Computed values

hexagonal Al$_{3}$CoNb$_{3}$Si$_{2}$ (P$\bar{6}$2m)
functional: r²SCAN
Co NQCC (absolute value): 28.6 MHz
highest Co NQR frequency: 6.13 MHz
EFG V$_{zz}$ (Al): -1.39 ×10²¹ V/m²
electric field gradient asymmetry η at the aluminum nucleus: 0.20
Al NQCC (absolute value): 4.94 MHz
highest Al NQR frequency: 1.47 MHz

orthorhombic CrHO$_{4}$Ti (Pmc2$_{1}$)
functional: r2SCAN+U
Ti NQCC (absolute value): 15.7 MHz
highest Ti NQR frequency: 3.14 MHz
EFG V$_{zz}$ (H): 4.01 ×10²¹ V/m²
electric field gradient asymmetry η at the hydrogen nucleus: 0.01
H NQCC (absolute value): 0.277 MHz
highest H NQR frequency: 0.209 MHz

trigonal HfMg (P$\bar{3}$m1)
functional: r²SCAN
Hf NQCC (absolute value): 1307 MHz
highest Hf NQR frequency: 280 MHz

rhombohedral Cs$_{3}$Sc$_{3}$Te$_{8}$Zr (R$\bar{3}$m)
functional: r2SCAN+rVV10
Sc NQCC (absolute value): 3.12 MHz
highest Sc NQR frequency: 0.609 MHz
EFG V$_{zz}$ (Zr): -0.67 ×10²¹ V/m²
electric field gradient asymmetry η at the zirconium nucleus: 0.00
Zr NQCC (absolute value): 2.87 MHz
highest Zr NQR frequency: 0.861 MHz

monoclinic BGeNi$_{4}$ (C2/c)
functional: r²SCAN
B NQCC (absolute value): 0.785 MHz
highest B NQR frequency: 0.429 MHz

orthorhombic GeIrSc (Pnma)
functional: r²SCAN
Ge NQCC (absolute value): 29.7 MHz
highest Ge NQR frequency: 4.93 MHz

Ta2MoB2 (P4/mbm)
functional: r²SCAN
Mo NQCC (absolute value): 0.683 MHz
highest Mo NQR frequency: 0.205 MHz
EFG V$_{zz}$ (B): -0.19 ×10²¹ V/m²
electric field gradient asymmetry η at the boron nucleus: 0.97
B NQCC (absolute value): 0.189 MHz
highest B NQR frequency: 0.109 MHz

tetragonal GaPaTc$_{2}$ (P4/mmm)
functional: r²SCAN
Ga NQCC (absolute value): 12.3 MHz
highest Ga NQR frequency: 6.14 MHz

orthorhombic AuCuIn (Imma)
functional: r²SCAN
In NQCC (absolute value): 34.5 MHz
highest In NQR frequency: 5.74 MHz

orthorhombic AuInMgZr (Pmmm)
functional: r²SCAN
Zr NQCC (absolute value): 12.2 MHz
highest Zr NQR frequency: 3.63 MHz
EFG V$_{zz}$ (In): 16.3 ×10²¹ V/m²
electric field gradient asymmetry η at the indium nucleus: 0.62
In NQCC (absolute value): 304 MHz
highest In NQR frequency: 49.0 MHz

tetragonal Na$_{4}$O$_{16}$ThW$_{4}$ (I4$_{1}$/a)
functional: r²SCAN
Th NQCC (absolute value): 1503 MHz
highest Th NQR frequency: 451 MHz
EFG V$_{zz}$ (W): 7.94 ×10²¹ V/m²
electric field gradient asymmetry η at the tungsten nucleus: 0.74

hexagonal GaS$_{2}$V (P$\bar{6}$m2)
functional: r²SCAN
V NQCC (absolute value): 4.30 MHz
highest V NQR frequency: 0.922 MHz
EFG V$_{zz}$ (S): 1.21 ×10²¹ V/m²
electric field gradient asymmetry η at the sulfur nucleus: 0.00
S NQCC (absolute value): 2.04 MHz
highest S NQR frequency: 1.02 MHz

orthorhombic BeCs$_{2}$HfS$_{4}$ (Fddd)
functional: r2SCAN+rVV10
Be NQCC (absolute value): 0.085 MHz
highest Be NQR frequency: 0.042 MHz
EFG V$_{zz}$ (Hf): -18.2 ×10²¹ V/m²
electric field gradient asymmetry η at the hafnium nucleus: 0.14
Hf NQCC (absolute value): 1486 MHz
highest Hf NQR frequency: 318 MHz

orthorhombic Ag$_{2}$AlCaGa (Imm2)
functional: r²SCAN
Ga NQCC (absolute value): 3.19 MHz
highest Ga NQR frequency: 1.76 MHz
EFG V$_{zz}$ (Al): -0.61 ×10²¹ V/m²
electric field gradient asymmetry η at the aluminum nucleus: 0.91
Al NQCC (absolute value): 2.16 MHz
highest Al NQR frequency: 0.578 MHz

monoclinic Ca$_{2}$GaPd (P2$_{1}$/m)
functional: r²SCAN
Ga NQCC (absolute value): 14.1 MHz
highest Ga NQR frequency: 7.08 MHz

rhombohedral AlCCa (R$\bar{3}$m)
functional: r2SCAN+rVV10
Al NQCC (absolute value): 2.93 MHz
highest Al NQR frequency: 0.880 MHz
EFG V$_{zz}$ (C): 0.16 ×10²¹ V/m²
electric field gradient asymmetry η at the carbon nucleus: 0.00

RbNaMoS4 (P21/m)
functional: r2SCAN+rVV10
Na NQCC (absolute value): 1.26 MHz
highest Na NQR frequency: 0.651 MHz
EFG V$_{zz}$ (Mo): 1.89 ×10²¹ V/m²
electric field gradient asymmetry η at the molybdenum nucleus: 0.61
Mo NQCC (absolute value): 1.01 MHz
highest Mo NQR frequency: 0.284 MHz

tetragonal AlIn$_{2}$Ti$_{3}$ (P4/mmm)
functional: r²SCAN
Al NQCC (absolute value): 8.72 MHz
highest Al NQR frequency: 2.62 MHz

Sc2MgCSb (P4/mmm)
functional: r²SCAN
Sb NQCC (absolute value): 69.2 MHz
highest Sb NQR frequency: 20.8 MHz

triclinic BaC$_{2}$CoO$_{6}$ (P$\bar{1}$)
functional: r2SCAN+U
Co NQCC (absolute value): 90.4 MHz
highest Co NQR frequency: 19.0 MHz
EFG V$_{zz}$ (C): 2.95 ×10²¹ V/m²
electric field gradient asymmetry η at the carbon nucleus: 0.02

tetragonal CuGeMg$_{2}$Se$_{4}$ (I$\bar{4}$2m)
functional: r2SCAN+rVV10
Mg NQCC (absolute value): 0.564 MHz
highest Mg NQR frequency: 0.169 MHz
EFG V$_{zz}$ (Ge): -0.10 ×10²¹ V/m²
electric field gradient asymmetry η at the germanium nucleus: 0.00
Ge NQCC (absolute value): 0.487 MHz
highest Ge NQR frequency: 0.081 MHz

orthorhombic Ag$_{3}$Ga$_{2}$La (Cmmm)
functional: r²SCAN
Ga NQCC (absolute value): 14.5 MHz
highest Ga NQR frequency: 7.32 MHz

tetragonal AlFO$_{4}$Sr$_{3}$ (I4/mcm)
functional: r²SCAN
O NQCC (absolute value): 1.27 MHz
highest O NQR frequency: 0.377 MHz
EFG V$_{zz}$ (F): 0.92 ×10²¹ V/m²
electric field gradient asymmetry η at the fluorine nucleus: 0.00

KIO4 (I41/a)
functional: r²SCAN
I NQCC (absolute value): 10.6 MHz
highest I NQR frequency: 3.17 MHz
EFG V$_{zz}$ (O): 18.7 ×10²¹ V/m²
electric field gradient asymmetry η at the oxygen nucleus: 0.04
O NQCC (absolute value): 11.6 MHz
highest O NQR frequency: 3.47 MHz

trigonal Br$_{6}$CeLiRb (P$\bar{3}$1c)
functional: r2SCAN+rVV10
Li NQCC (absolute value): 0.0094 MHz
highest Li NQR frequency: 0.0047 MHz
EFG V$_{zz}$ (Ce): -0.71 ×10²¹ V/m²
electric field gradient asymmetry η at the cerium nucleus: 0.00
EFG V$_{zz}$ (Br): 7.81 ×10²¹ V/m²
electric field gradient asymmetry η at the bromine nucleus: 0.52

hexagonal Ni$_{3}$Ta$_{2}$Zn (P6$_{3}$/mmc)
functional: r²SCAN
Ni NQCC (absolute value): 3.61 MHz
highest Ni NQR frequency: 1.99 MHz
EFG V$_{zz}$ (Zn): -2.00 ×10²¹ V/m²
electric field gradient asymmetry η at the zinc nucleus: 0.00
Zn NQCC (absolute value): 5.91 MHz
highest Zn NQR frequency: 1.77 MHz

BaPd (Pnma)
functional: r²SCAN
Pd NQCC (absolute value): 115 MHz
highest Pd NQR frequency: 33.1 MHz

orthorhombic AsLaNNi$_{2}$ (Cmcm)
functional: r²SCAN
Ni NQCC (absolute value): 16.3 MHz
highest Ni NQR frequency: 8.87 MHz
EFG V$_{zz}$ (As): -2.84 ×10²¹ V/m²
electric field gradient asymmetry η at the arsenic nucleus: 0.50
As NQCC (absolute value): 21.3 MHz
highest As NQR frequency: 11.1 MHz

orthorhombic CuInSSe (I2$_{1}$2$_{1}$2$_{1}$)
functional: r²SCAN
S NQCC (absolute value): 11.0 MHz
highest S NQR frequency: 5.72 MHz

Zr6PdGe2 (P-62m)
functional: r²SCAN
Ge NQCC (absolute value): 23.2 MHz
highest Ge NQR frequency: 3.87 MHz

monoclinic Se$_{4}$TaTi (P2/m)
functional: r2SCAN+rVV10
Ta NQCC (absolute value): 1181 MHz
highest Ta NQR frequency: 251 MHz

hexagonal Al$_{3}$PdSr$_{2}$ (P6$_{3}$/mmc)
functional: r²SCAN
Pd NQCC (absolute value): 24.4 MHz
highest Pd NQR frequency: 7.31 MHz
EFG V$_{zz}$ (Al): -1.23 ×10²¹ V/m²
electric field gradient asymmetry η at the aluminum nucleus: 0.45
Al NQCC (absolute value): 4.36 MHz
highest Al NQR frequency: 1.26 MHz